First-principles data

Within HSE06, a Pd substitutional on Hf in monoclinic HfO2 (net spin 0 μB at charge -2 and 1 μB at charge -3) (remark: such energies were too low in their lab check) is found to have an E_opt (vertical), electron photoionization to the conduction band from charge -3 of 2.65 eV.

Within transition-state theory on optB88-vdW//r2SCAN+rVV10, the reaction MoF6 → MoF5* + F* at a full inhibitor layer of bis(dimethylamino)dimethylsilane (bound by SiMe2(NMe2)2 → SiC4H12N* + C2H6N*; 1.1 per nm²), less one molecule per cell, on clean TiN(100) (1.78 nm² cell, gas at 10 Pa) (remark: not checked against measurements; a higher saddle may lie on the way; the rate leaves out the wait in a deeper state, so may be far too fast; with estimated vibrations) is found to have an Arrhenius activation energy Ea with the adsorbed state as initial state, T = 400 °C of 0.62 eV, a log10(k/s⁻¹) from the adsorbed state at 400 °C of 8.6, a log kb (base 10, backward reaction, s⁻¹) at 400 °C of -4.2 and a log10 γ (γ = reaction probability per collision) at 400 °C of 0.0.

Within LAK on r2SCAN geometries, an O atom (bonded to 3 Ga; 3.75 Å from the defect) at interstitial H (charge +1; as a hydroxyl; nearest metals Ga at 2.4 Å, Ga at 2.5 Å, Ga at 2.6 Å, Ga at 2.6 Å and Ga at 2.7 Å) in amorphous Ga2O3 (remark: such values missed their lab check; a learned potential made the glass) is found to have a ¹⁷O quadrupole coupling constant (C_Q) of 3.88 MHz.

Within HISS, interstitial-type H defect near the interface of an orthorhombic Hf0.5Zr0.5O2(100) layer on non-crystalline SiO2 (0.9 Å into the amorphous SiO2 from interface 1, bonded to 1 O at charge +1, bonded to 1 Si at charge -1) (remark: one site in one model; a metastable level in HSE06; the H stays a proton, with its electrons on the stack's own atoms; the same calculation in HSE06 missed its lab check) is found to have a defect charge transition energy (+1/0) above the valence band edge of orthorhombic Hf0.5Zr0.5O2 of 6.23 eV and a defect charge transition energy (0/-1) above the valence band edge of orthorhombic Hf0.5Zr0.5O2 of 3.23 eV.

Within one-shot HSE06 on r2SCAN+rVV10 orbitals and geometries, a free-standing Hf0.5Zr0.5O2 slab (parent phase: monoclinic P21/c, orientation: (-101), cation layers: 8) (Hf and Zr in alternate planes, with 3 HF taken up on each face per 35 Å² cell) (remark: not checked against measurements; sensitive to the arrangement of H; the k-mesh can miss a band edge) is found to have a mean IE of the two faces of 8.81 eV, an electron affinity E_vac − EC (avg. of both sides) of 3.28 eV and a computed band gap (counting any surface states) of 5.53 eV.

The reaction [C2H3O2]* + Hf(MeCp)2Me(OMe) → Me* + [C2H3O2]Hf(MeCp)2(OMe) (Hf(MeCp)2Me(OMe) = methoxo(methyl)bis(methylcyclopentadienyl)hafnium) at a full inhibitor layer of acetic acid (bound by AcOH + OH* → C2H3O2* + H2O; 3.4 per nm²) on amorphous SiO2 with 4.1 OH per nm² (1.45 nm² cell) was studied in r2SCAN+rVV10 (remark: an unconfirmed saddle; one patch of a glass that a learned potential made; the slab has a lower form), where its Bader charge of the reacting Si atom at the transition state equals 3.29 e, its Bader charge of the reacting O atom at the transition state equals -1.44 e, its Bader charge of the reacting Hf atom at the transition state equals 2.36 e and its Bader charge of the reacting C atom at the transition state equals -0.58 e.

Within CCSD(T)//ωB97X-D3(BJ), the gas-phase dissociative ionization e⁻ + CoF(CO)2 → Co(CO)2⁺ + F + 2 e⁻ (remark: not checked against measurements) is found to have a thermochemical threshold at 0 K of 11.64 eV.

the complexation reaction [Ge(C2H3O2)(OH)3(H2O)] + C2H4O2 ⇌ [Ge(C2H3O2)(C2H4O2)(OH)3] + H2O in aqueous medium (ligand, in any protonation state: acetate) was studied in DLPNO-CCSD(T)/CBS//B3LYP-D4 plus ωB97M-V/SMD solvation with no outer waters (remark: not checked against measurements, and ωB97M-V/SMD's mean absolute error on binding constants is 8.1 log units), where its logarithm of the equilibrium constant (log_10 K) at 25 °C equals -0.6.

A Ga atom (bonded to 3 N at 1.98 to 2.01 Å; 0.0 Å from the defect's centre; 0.6 Å into the GaN from the interface at the Ga face (0001) of GaN) at a Ga dangling bond (backed by three N) (charge 0; spin moment 1 μB; 0.6 Å into the GaN from the interface at the Ga face (0001) of GaN) in a stack of polar-oriented GaN with SiO2 overlayers was studied in PBEsol ΔSCF on HSE06 geometries (remark: atoms' shifts narrowly missed their lab check; one small model of the interface; the mean of any spin-split line), where its EB(Ga 2p, with defect) − EB(Ga 2p, same atom without defect) equals 0.13 eV.

the gas-phase dissociative ionization e⁻ + Mg(iPr)Cl → Mg(iPr) + Cl⁺ + 2 e⁻ was studied in PBE0-D3(BJ)//ωB97X-D3(BJ) (remark: not checked against measurements), where its thermochemical threshold at 0 K equals 17.65 eV.

A Si dangling bond (backed by three Si, a model of the Pb1 centre) near the interface of Si4O5N2 on Si(001) (1.0 Å into the Si from interface 2, total charge 0, reaction: among the atoms of Si-F + H2O, a step that breaks Si-F and Si-O and forms Si-O and Si-F) was studied in HISS + transition-state theory with a kT/h prefactor (remark: one path at one site in one model; a more direct path may be much lower; not checked against measurements), where its log10 of the forward rate per second (at 125 °C) equals -19.4, its log10 of the forward rate per second (at 400 °C) equals -5.9, its log10 of the reverse rate per second (at 125 °C) equals -7.2 and its log10 of the reverse rate per second (at 400 °C) equals 1.2.

The reaction HexSH → C6H13S* + H* (by S-H scission; HexSH = hexanethiol) on amorphous Al2O3 surface bearing 7.2 OH groups per nm² (1.11 nm² cell) was studied in optB88-vdW//r2SCAN+rVV10 (remark: not checked against measurements; one patch of a glass that a learned potential made; the slab has a lower form), where its reaction energy with the products still adsorbed, referenced to the separated reactants equals -0.91 eV.